First-principles data

Na2InSn (No. 164) by r2SCAN+rVV10 -> atomic volume 26.9 A^3/atom
KAg2SbS4 (I-42m) by DFT-r2SCAN -> formation energy from the elements -0.49 eV per atom
RbCdVSe4 (I-4) by r2SCAN+rVV10 -> total magnetic moment per atom 0.00 μ_B/atom
BaPtCd2 (No. 63) by linear response in PBEsol -> electron-phonon coupling parameter λel-ph 0.40
MgGeP2 (No. 122) by DFT-r2SCAN -> atomic volume 22.1 A^3/atom
2H-LiNbSe2 (No. 194) by the Wannier-Mott model (on r2SCAN's masses and permittivity) -> a_exc (Wannier-Mott) 15.7 Å, Eb (Wannier-Mott) 0.039 eV
KBa3SnSb (No. 26) by r2SCAN+rVV10 -> atomic volume 42.6 A^3/atom
MgHg2TeO6 (C2/m) by DFT-r2SCAN -> total magnetic moment per atom 0.00 μ_B/atom